{"compound": "chlorinated monoclinic HfO2(-111) surface with 2.3 terminal and 6.9 bridging Cl atoms per nm²", "system": "reaction Mo(PhEt)2 → Mo(PhEt)* + PhEt (Mo(PhEt)2 = bis(ethylbenzene)molybdenum), 1.31 nm² cell, gas at 10 Pa", "method": "transition-state theory on HSE06-D3(BJ)//r²SCAN+rVV10", "remark": "r2SCAN+rVV10 missed its lab check on sticking probabilities; a lower path may exist; a spin crossing wasn't calculated; an electron probably moves on adsorption; includes the strain of a crowded layer; its electronic state is in doubt; the saddle may be that of another motion", "log₁₀ of the net reaction rate per surface site (s⁻¹) at 150 °C, side reactions ignored": -9.1, "log₁₀ of the net reaction rate per surface site (s⁻¹) at 250 °C, side reactions ignored": -7.5, "log₁₀ of the net reaction rate per surface site (s⁻¹) at 350 °C, side reactions ignored": -6.4, "log₁₀ of the net reaction rate per surface site (s⁻¹) at 450 °C, side reactions ignored": -5.5}